Calculated properties

the reaction CCHCHCCHCC* → CHCCHCC* + CHC* on Mo(110) was studied in optB88-vdW//rev-vdW-DF2 (remark: the same calculation in rev-vdW-DF2 missed its lab check), where its energy barrier for the surface reaction from the adsorbed initial state equals 1.09 eV.